Compound & Space group & Case & Method & Remark & Result \\
\hline
SnO$_{2}$ & P4$_{2}$/mnm & rutile type, tensile loading in the [110] direction, transverse and shear stresses relaxed & HSE06 on r2SCAN geometries & past the first instability in r2SCAN; on a coarse k-mesh that may miss the band edges & band gap at the r2SCAN maximum stress 2.22 eV \\
Ge & Fd$\bar{3}$m & periodically ordered alloy containing 1 Be_Ge per 16 Ge lattice sites, charge-neutral Ge$_{15}$Be cell with F$\bar{4}$3m symmetry, sheared on the (111) plane in the [11$\bar{2}$] direction, remaining stresses relaxed to zero & HSE06 on r2SCAN geometries & on a coarse k-mesh that may miss the band edges & HOMO–LUMO gap at the maximum r2SCAN stress (zero if the dopant introduces carriers) 0.00 eV \\
GaSb & F$\bar{4}$3m & constant hydrostatic P = 4 GPa, tension ∥ [100], other σ$_{ij}$ relaxed, σ and ε referenced to the state under P alone & HSE06 on r2SCAN geometries & on a coarse k-mesh that may miss the band edges & band gap at the r2SCAN maximum stress 0.00 eV \\
Si & P63/mmc & cleavage on the (0001) plane, hexagonal-diamond structure, cut between atomic planes 2.37 Å apart & DFT (r2SCAN) & on a k-mesh that may miss the band edges & calculated E$_{g}$ (rigid opening δ = 0.15 Å) 0.67 eV; calculated E$_{g}$ (rigid opening δ = 0.3 Å) 0.70 eV; calculated E$_{g}$ (rigid opening δ = 0.45 Å) 0.70 eV; calculated E$_{g}$ (rigid opening δ = 0.6 Å) 0.62 eV; calculated E$_{g}$ (rigid opening δ = 0.8 Å) 0.50 eV; calculated E$_{g}$ (rigid opening δ = 1.05 Å) 0.32 eV \\
SiO2 & P42/mnm & cleavage on the (001) plane, rutile-type structure, cut between atomic planes 1.33 Å apart, with Si and O outermost on both sides & DFT (r2SCAN) & on a k-mesh that may miss the band edges & calculated E$_{g}$ (rigid opening δ = 1.4 Å) 1.56 eV; calculated E$_{g}$ (rigid opening δ = 1.9 Å) 0.88 eV; calculated E$_{g}$ (rigid opening δ = 2.6 Å) 0.53 eV; calculated E$_{g}$ (rigid opening δ = 3.6 Å) 0.47 eV \\